Computed values

When a gold dopant on a gallium site in β-Ga2O3 (charge -1, spin 1/2, on the Ga site with 6 O at a mean 2.00 Å, about C1 symmetry, nucleus: Ga with 4 O at 1.80 to 1.86 Å, 3.37 Å from the atom with the most spin) is calculated with DD-PBE0 on HSE06 geometries (remark: the isotropic part lacks core polarization), the ⁶⁹Ga isotropic hyperfine coupling is 13.4 MHz and the dipolar hyperfine coupling T(⁶⁹Ga) (A∥ = A_iso + 2T) is 2.06 MHz.